Q: What does RPBE ΔSCF on r2SCAN+rVV10 geometries give for a surface Ni atom (bonded to 4 Si, and to C of the adsorbate; 0.3 Å above the adsorbate-free surface's top heavy atom) beside reacted Cr(CO)6 (split into C5CrO5 (on Ni and Si) and CO (on Ni)) on bare NiSi(010), in the setting Pnma, whose b is the shortest axis (coverage 0.89 per nm²) (remark: its lab check passed, but had no case like this; the thin slab distorts; the surface is metastable, as it has a lower form; other products may be lower)?
A: The binding energy offset of the nickel 2p3/2 photoemission peak from the substrate's own peak is -0.39 eV.